{"formula": "AgAu5O4", "sg": "C2/m", "xc": "AM05", "computed bandgap [eV]": 0.00}
{"formula": "BiPS", "sg": "P1", "xc": "N12-SX", "remark": "doubtful: the cells may differ in a second way, such as a distortion that only some of them made, so their differences needn't come from the stated change", "computed bandgap [eV]": 0.99}
{"formula": "Cd2HgZn2S5", "sg": "Cm", "xc": "HSE06", "computed bandgap [eV]": 1.99}
{"formula": "IrNiCuAl2Ga", "sg": "I4mm", "xc": "PBEsol", "computed bandgap [eV]": 0.00}